formula  space group  system  method  remark  lattice thermal conductivity at 300 K for a defect concentration of 1 × 10²¹ cm⁻³ [W/m-K]
4H-SiC  P63mc  Sb on C's site, 4H polytype, hexagonal (h) C site, charge +1, no free-carrier scattering, averaged over directions  r²SCAN + T-matrix and Boltzmann transport  this method missed its lab check on dopants that give free carriers; the defect's scattering is probably a little low; rough, as it's largely extrapolated to long waves  48.0